We ran ωB97M-V/SMD//B3LYP-D4 with no outer waters on [Pt(C3H2O4)2]2- in aqueous media (square planar, singlet, ligand bound by 4 carboxyl O; ligand, in any protonation state: malonate) and found that its Wiberg bond order from Pt to the ligand's carboxyl O is 0.39.